First-principles data

Compound; Case; Theory; Remark; Result
amorphous In-Ga-Zn oxide (In:Ga:Zn = 2:1:1); "O atom (bonded to 2 In and 2 Zn; 2.49 Å from the defect) at interstitial H (charge -1; as H on metal; nearest metals Zn at 1.7 Å, In at 1.9 Å, In at 2.6 Å, Zn at 2.7 Å and In at 3.0 Å)"; r2SCAN meta-GGA; "not checked against measurements; a learned potential made the glass; usually not the lowest form at this charge; without the cell's charged background, about 0.2 eV higher per unit of positive charge; with the core hole its sign may differ"; "ΔEB(O 1s, initial state) with respect to the pristine-film O average -0.59 eV; initial-state ΔBE(O 1s) vs. the same atom without the defect -0.40 eV"
MoOBr adsorbed on Mo(111); -; optB88-vdW//rev-vdW-DF2; the same calculation in rev-vdW-DF2 missed its lab check on binding energies; "harmonic Gibbs free energy of adsorption at 10 Pa and 200 °C -5.39 eV; harmonic Gibbs free energy of adsorption at 10 Pa and 300 °C -5.09 eV; harmonic Gibbs free energy of adsorption at 10 Pa and 400 °C -4.80 eV"